At the r2SCAN level, a neutral P vacancy defect in BiPSc₂ (space group R3̄m) (28-atom simulation cell) shows an average outward movement of the atoms coordinating the defect site of 0.132 Å and a greatest distance moved by any host atom of 0.136 Å.
At the r2SCAN level, Ru substituting for Ti in L12 TiAl3 (space group Pm-3m) (25% Ru) shows a density of states within about 0.4 eV of the Fermi energy of 0.486 states/eV per atom.
According to HSE06, the intermetallic MoRhPt (110) surface (space group I4mm) (5.8 Å slab) has a computed band gap of 0.00 eV.
According to PBEsol, a sheet of GeS has an electron affinity (EA) of 3.36 eV.